DFT results

monoclinic MnCoC2 (Pm, #6) by MS-B86bl -> net spin moment 0.77 μB per atom
TbMnSb2 (P4/nmm), -1.2% biaxial strain in the (001) plane by HSE06 -> net spin moment 1.63 μB per atom
CoO (F-43m), spins tetrahedral by r2SCAN -> net spin moment 0.00 μB per atom
orthorhombic Mn2Co3Au3 (Pmmm, #47) by SOGGA11 -> net spin moment 1.52 μB per atom
tetragonal CuCoSe2 (P-4m2, #115), using the MnCoSe2 cell parameters by r2SCAN+SOC -> net spin moment 0.73 μB per atom
orthorhombic VMoCu14 (Imm2, #44), using the VMoNi14 cell parameters by r2SCAN+rVV10 -> net spin moment 0.14 μB per atom
tetragonal FeZn2 (I4/mmm, #139), magnetic ordering: UUD by r2SCAN -> net spin moment 0.30 μB per atom
tetragonal Ta4CoFe3 (P4/mmm, #123) by r2SCAN+rVV10 -> net spin moment 0.58 μB per atom
BaEuAg2Cu2Ge4 (C222), -1% uniaxial strain along [001] by PBEsol -> net spin moment 0.68 μB per atom
YMnCuP2 (I-4m2) by WC (remark: not the ground state) -> net spin moment 0.35 μB per atom
orthorhombic La3FeAl2O9 (Cmmm, #65), uniaxially strained by +0.8% along [010] by AM05 -> net spin moment 0.28 μB per atom
PtNi4 (I4/m) by WC -> net spin moment 0.57 μB per atom
cubic Mn3Ga (Fm-3m), at 1.5 GPa by PBEsol -> net spin moment 0.01 μB per atom [measured: Mn3Ga (cubic D0_3, Fm-3m): saturation moment per atom 0.133 μB (film, 300 K, on V-buffered MgO, possible atomic disorder)]
Mn3Ir4Ga (Pmmm), -2.4% biaxial strain in the (001) plane by r2SCAN -> net spin moment 1.31 μB per atom
trigonal Fe3Co4Mn3 (P3m1, #156) by optB86b-vdW -> net spin moment 2.38 μB per atom
trigonal RbCrTeO6 (P312, #149), external pressure of 5 GPa by PBEsol0 -> net spin moment 0.11 μB per atom
IrCo4 (C2/m), -2.4% uniaxial strain along [100] by SOGGA -> net spin moment 1.17 μB per atom
orthorhombic EuMg5 (Cmmm, #65) by HSE12s (remark: not the ground state) -> net spin moment 1.21 μB per atom
trigonal YFeI (P-3m1, #164) by rev-vdW-DF2 -> net spin moment 0.34 μB per atom
trigonal HfMn3Ga8 (P3m1, #156), external pressure of 6 GPa by TM -> net spin moment 0.83 μB per atom
Hf2TaFe4Ge4 (Immm) by PBEsol -> net spin moment 0.35 μB per atom
trigonal Sn3VSe3Te5 (P3m1, #156) by BEEF-vdW -> net spin moment 0.15 μB per atom
cubic C4H12Br4FeP (F-43m, #216) by HISS -> net spin moment 0.23 μB per atom
C14 NbCo2 (P6_3/mmc, #194) by PBEsol -> net spin moment 0.23 μB per atom